- KPd4Se2Br4 (P-42m): r2SCAN meta-GGA theoretical density 5.32 g/cm³, energy above the lowest-energy combination of other phases 39 meV atom⁻¹, cohesive energy per atom 3.17 eV/atom, electronic DOS g(E_F) 0.24 per eV per atom
- AcClS (F-43m), (110) face: r2SCAN+rVV10 E_surf 0.60 J m⁻²
- Sb₂Te₃Zn₄ (P222₁), (120) face: r2SCAN+rVV10 E_surf 0.40 J m⁻²
- Bi₇K₃Na₃Te₁₄ (R-3): r2SCAN+rVV10 magnetic moment per atom 0.00 μB/atom
- InLaN₂ (R-3m), elements: metals: r2SCAN meta-GGA formation energy E_f of the most favorable swap defect between two different elements 0.87 eV
- Al₃IrTa₂ (P4/mmm): r2SCAN meta-GGA volume per atom 15.5 Å³ per atom
- CrLaSi₂ (Cmcm), (061) face: r2SCAN meta-GGA E_surf 1.16 J m⁻²
- LuMg₂Rh₂ (I4/mmm): r2SCAN meta-GGA volume per atom 17.5 Å³ per atom
- La4C9 (I-43d): r2SCAN, with faces that a learned potential relaxed and DFT didn't E_f (5 nm NP, from slabs relaxed by MLIP, not DFT) -0.118 eV/atom
- InO₆Sr₂Ta (P2₁/c): HSE06 hybrid DFT magnetic moment per atom 0.00 μB/atom
- Cm₂MoO₆ (C2/c): r2SCAN+U maximum on-site magnetic moment 6.34 μB, magnetisation μ_0M 0.00 T, energy gain of the FM state over the most stable alternative spin configuration -14 meV per magnetic atom
- Al₂CeO₆Y (R32): r2SCAN+U theoretical density 6.02 g/cm³, energy above the lowest-energy combination of other phases 28 meV atom⁻¹
- W(AsO3)(AsO4) (C2): r2SCAN+U theoretical density 5.06 g/cm³, energy above the lowest-energy combination of other phases 85 meV atom⁻¹
- O₈Te₂Zr (P2): r2SCAN meta-GGA incompressibility 106 GPa
- LaLi₂O₇Os₂ (Cmc2₁), (100) face: r2SCAN meta-GGA H₂O adsorption energy ΔE_ads in the molecular state from r2SCAN -1.09 eV
- P₄Si₂W (P6₃/mmc): r2SCAN+rVV10 formation energy per atom -0.30 eV/atom
- CuCrO₄ (copper(II) chromate) (P2₁/m), double counting: following, kelvin: 600: r2SCAN+DMFT at 600 K magnetic-ion character at the poorer band edge in DMFT, set to 0 if gapless or if a wide band determines the gap 46 %
- Fe₃Ga₂Mn₄ (P-1), (01-1) face: r2SCAN meta-GGA WF 3.96 eV
- AsCo₂Sn (P2₁/c), (010) face: r2SCAN+rVV10 WF 4.72 eV
- Au₅Bi₂Sb₄ (P-3m1): r2SCAN+D4 magnetic moment per atom 0.00 μB/atom
- Bi₂Co₂ScV (I-42d), (102) face, spin-restricted: r2SCAN meta-GGA E_surf 1.42 J m⁻²
- AgIn₃₁S₃₂Sn₈ (R3): HSEsol calculated min. direct gap 1.53 eV, calculated band gap with SOC 1.48 eV, theoretical density 4.94 g/cm³, energy above the lowest-energy combination of other phases 27 meV atom⁻¹
- Dy₂O₃ (dysprosium oxide) (R-3m): GGA-PBEsol incompressibility 151 GPa [measured: Dy2O3 (Mn2O3 type, Ia-3): bulk modulus 149.51 GPa (polycrystal, 298 K, isothermal, resonance)]
- CCdV₂ (P-3m1): r2SCAN meta-GGA volume per atom 13.4 Å³ per atom
- Al₂GeNiO₆ (R3): r2SCAN+U calculated min. direct gap 4.44 eV
- In₂Se₅Zn₂ (P3m1): r2SCAN+U+rVV10 magnetic moment per atom 0.00 μB/atom
- Au₃NbTe₄ (P-43m): r2SCAN+rVV10 volume per atom 29.9 Å³ per atom
- BaGe4O9 (Pnc2): r2SCAN meta-GGA magnetic moment per atom 0.00 μB/atom
- Sc2Hf3N5 (I4/mmm): r2SCAN meta-GGA formation energy per atom -2.05 eV/atom
- Ta6SeS2 (Pmmn): r2SCAN+rVV10 volume per atom 17.6 Å³ per atom
- Ge₆Pt₁₁ (P-4m2): r2SCAN meta-GGA formation energy per atom -0.40 eV/atom
- Ti6S7 (Imm2): r2SCAN+rVV10 volume per atom 15.5 Å³ per atom